ScTaIn2As2 (scandium tantalum indium arsenide) (space group F222, #22) by r2SCAN => density of states within about 0.2 eV of the Fermi level 0.433 states/eV per atom
TaNb2CN2 (space group C2), +3.6% biaxial strain in the (100) plane by PBEsol (remark: doubtful: the k-mesh, or the interpolation on it, may be too coarse) => density of states within about 0.2 eV of the Fermi level 0.436 states/eV per atom
PbSnO2Se (space group I4mm), at 9 GPa by rev-vdW-DF2 => density of states within about 0.2 eV of the Fermi level 0.300 states/eV per atom
hexagonal Pt$_{2}$Mn$_{3}$W$_{3}$ (space group No. 187), +3% equibiaxial strain in (11-20), other strain components zero by PBE => density of states within about 0.2 eV of the Fermi level 0.983 states/eV per atom, energy relative to the unstrained cell 45.12 meV/atom, mean in-plane stress, positive in tension 15.58 GPa